First-principles data

Task: estimate the GGA-PBEsol result for HfCr2N (space group P4/nmm) (keeping the HfV2N lattice).
Answer: density of electronic states g(E) within roughly 0.2 eV on either side of the Fermi level 0.629 states/eV per atom

Task: estimate the GGA-PBEsol result for TiAl2 (space group Cmmm) (-1% biaxial strain in the (100) plane).
Answer: density of electronic states g(E) within roughly 0.2 eV on either side of the Fermi level 0.448 states/eV per atom, energy relative to the unstrained structure 2.294 meV per atom and average in-plane stress (tensile positive) -2.418 GPa

Task: estimate the optB88-vdW result for MoN (space group R3m) (on the lattice of TiN).
Answer: density of electronic states g(E) within roughly 0.2 eV on either side of the Fermi level 0.425 states/eV per atom and avg. Fermi velocity vF 5.568 10⁵ m/s

Q: What does HSE give for NiAu4Ag (space group P4/mmm) (strained +1.5% in shear between [100] and [001])?
A: The density of electronic states g(E) within roughly 0.2 eV on either side of the Fermi level is 0.312 states/eV per atom, the energy relative to the unstrained structure is 0.229 meV per atom and the τ_shear is 0.490 GPa.

Q: What does GGA-PBEsol give for Ta4GeSn3 (space group Cmmm)?
A: The density of electronic states g(E) within roughly 0.2 eV on either side of the Fermi level is 0.629 states/eV per atom, the shear modulus (VRH average) is 40.49 GPa, the Young's modulus E in the Hill approximation is 111.5 GPa, the Poisson's ratio νH in the Hill approximation is 0.377, the polycrystalline longitudinal elastic wave velocity vl is 4.001 km/s and the S-wave velocity of the polycrystalline material is 1.777 km/s.

Task: estimate the SG4 result for Ge3Si2C (space group P3m1) (+1% biaxial strain in the (10-10) plane).
Answer: density of electronic states g(E) within roughly 0.2 eV on either side of the Fermi level 0.112 states/eV per atom, energy relative to the unstrained structure 2.086 meV per atom and average in-plane stress (tensile positive) 1.914 GPa

Q: What does HISS give for AgNi2Ga (space group P4/mmm) (keeping the PdNi2Ga lattice) (remark: doubtful: it relaxed to a cell whose proportions differ from the given one's by over 8%)?
A: The density of electronic states g(E) within roughly 0.2 eV on either side of the Fermi level is 0.385 states/eV per atom, the electron spin polarization in an energy window around EF is -32.01 % and the highest spin moment of any atom is 0.508 Bohr magnetons.

Q: What does GGA-PBEsol give for BaPtCd3 (space group I4mm)?
A: The density of electronic states g(E) within roughly 0.2 eV on either side of the Fermi level is 0.491 states/eV per atom.

Task: estimate the r²SCAN result for CsKO2Cl (space group Cm) (keeping the CsRbO2Cl lattice).
Answer: density of electronic states g(E) within roughly 0.2 eV on either side of the Fermi level 1.889 states/eV per atom

Q: What does SCAN+rVV10 give for YSc3C2Se2 (space group P3m1)?
A: The density of electronic states g(E) within roughly 0.2 eV on either side of the Fermi level is 0.057 states/eV per atom.

Task: estimate the HSE12s+SOC result for FeSi-type PdAl.
Answer: density of electronic states g(E) within roughly 0.2 eV on either side of the Fermi level 0.212 states/eV per atom

Q: What does r2SCAN+SOC give for GaAl3N2As2 (space group P3m1) (keeping the GaAl3N2P2 lattice)?
A: The density of electronic states g(E) within roughly 0.2 eV on either side of the Fermi level is 0.065 states/eV per atom.

Q: What does GFN1-xTB (tight binding) give for CSi7 (space group Pm)?
A: The density of electronic states g(E) within roughly 0.2 eV on either side of the Fermi level is 0.051 states/eV per atom.

Task: estimate the GGA-PBEsol result for Be5Cu (space group F-43m) (on the lattice of Be5Pd).
Answer: density of electronic states g(E) within roughly 0.2 eV on either side of the Fermi level 0.160 states/eV per atom, direction-averaged ωp 6.000 eV and product of resistivity and electron mean free path, averaged over directions 12.16 10⁻¹⁶ Ω m²

Task: estimate the OFR2 result for BaIrGe2 (space group R-3m).
Answer: density of electronic states g(E) within roughly 0.2 eV on either side of the Fermi level 0.607 states/eV per atom and avg. Fermi velocity vF 4.189 10⁵ m/s

Task: estimate the HSE result for TiHg2Cu3 (space group P-3m1).
Answer: density of electronic states g(E) within roughly 0.2 eV on either side of the Fermi level 0.326 states/eV per atom